DFT results

weberite-type Na2NiCrF7, neutral nickel antisite on the chromium site, 44-atom cell; r²SCAN (remark: not the ground state; doubtful: the moment doesn't fit the electron count, so bands are partly filled on this k-mesh); M_tot per cell: 19.79 μB; largest local magnetic moment (spin contribution): 2.554 μB
Ge6 S1 Sn1 Te6 (space group Cm), neutral vacant tellurium site (site 5 of 6), 42-atom cell; DFT-LDA; M_tot per cell: 0.001 μB; largest local magnetic moment (spin contribution): 0.000 μB